Calculated properties

With r2SCAN+rVV10//rev-vdW-DF2, we obtain for the reaction Al(Me-amd)* → Al* + Me-amd* on Al-terminated θ-CuAl2(001) precovered with 10.9 Al per nm² (1.46 nm² cell, Me-amd: N,N'-dimethylacetamidinate) (remark: the same calculation in rev-vdW-DF2 missed its lab check on clean surfaces' barriers; the saddle has no imaginary mode on a rigid slab; the surface itself rearranges) an ETS(covered) − ETS(clean), both relative to the gas phase of -0.41 eV.